Calculated properties

According to GGA-PBEsol, Cd_Al in aluminum nitride (AlN) [Cmc2_1] (biaxial ε∥ = +3% on (10-10), 6.25% Cd) has a lattice constant a of 3.207 Å, a cell parameter along the b axis of 5.350 Å, a lattice parameter c of 5.133 Å, an average of the 4 shortest interatomic distances from the doping site of 2.187 Å and an atomic volume change ΔΩ/Ω0 of 1.040 %.